compound & space group & method & result \\
\hline
CaSn2 & R-3m & DFT-r2SCAN & D_calc 4.88 g/cc; cohesive energy per atom 3.42 eV/atom; Fermi-level density of states 0.169 per eV per atom \\
triclinic Rh3FeCu2O7 & P-1 & r²SCAN+U & D_calc 6.58 g/cc; energy relative to competing phases 64 meV atom⁻¹ \\
Ge2VO6 & C2/c & r²SCAN+U & D_calc 4.28 g/cc; energy relative to competing phases 97 meV atom⁻¹ \\
monoclinic AuNiTe & Cm & r²SCAN+rVV10 & D_calc 11.43 g/cc; energy relative to competing phases 46 meV atom⁻¹; cohesive energy per atom 3.83 eV/atom; Fermi-level density of states 0.41 per eV per atom \\